DFT results

r2SCAN+D3(BJ) run on GaSb3Se4Te2 [Cm, #8], 2D sheet, 1-layer finished: energy of formation = -0.20 eV/atom
vdW-DF-C09 run on Al2C4Ta3Ti3 [P3m1, #156] finished: density of states within about 0.4 eV of the Fermi level = 0.344 states/eV per atom
PBE run on ordered Si0.5Ge0.25Sn0.25 [P3m1, #156], (11-20) face, 6.1-Å-thick slab passivated with hydrogen finished: ionization energy = 5.04 eV
PET-OMat-S (machine-learned potential) run on fluorite-type AuGa2, (110) face, 8.8 Å thick film finished: surface energy = 0.64 J/m2